Calculated properties

## BiBaN3 in Pm-3m, in the unit cell of BaBiO3
WC results
density of states within about 0.2 eV of the Fermi level: 1.126 states/eV per atom

## MoTaCr2C4 in Pmm2
DFT-LDA results
density of states within about 0.2 eV of the Fermi level: 0.482 states/eV per atom

## Mg4BaGeSi2 in P4/mmm
SevenNet-0 (machine-learned potential) results
lowest optical phonon at the zone centre (negative if imaginary): 54.06 cm⁻¹

## AlHg2AgS4 in I-42m
mTASK results
remark: doubtful
hole mass (harmonic mean over directions): 1.265 m_e